Q: What does PBEsol give for the neutral V_In defect in ScPtIn (P31m) (periodic cell with 27 atoms)?
A: The density of states within about 0.4 eV of the Fermi energy is 0.601 states/eV per atom.

Task: estimate the r2SCAN result for O substituting for N in delta-WN (P-6m2) (1 in 18).
Answer: density of states within about 0.4 eV of the Fermi energy 0.434 states/eV per atom

Q: What does GFN1-xTB (tight binding) give for Zr2S3Se (P3m1) (remark: doubtful: it relaxed to a cell whose proportions differ from the given one's by over 8%)?
A: The density of states within about 0.4 eV of the Fermi energy is 0.575 states/eV per atom.

Task: estimate the r2SCAN result for GeSiCSn (R3m).
Answer: density of states within about 0.4 eV of the Fermi energy 0.035 states/eV per atom